1. ScTa$_3$O$_6$ (R$\bar{3}$): DFT (r2SCAN) heat of formation -2.89 eV per atom
2. Mg$_3$Pd$_6$Sn (P4/mmm): DFT-PBEsol heat of formation -0.62 eV per atom
3. Al$_2$C (R$\bar{3}$m): r2SCAN+D4 heat of formation -0.03 eV per atom
4. Si2(CN2)N2 (Aea2): r2SCAN+rVV10 heat of formation -0.80 eV per atom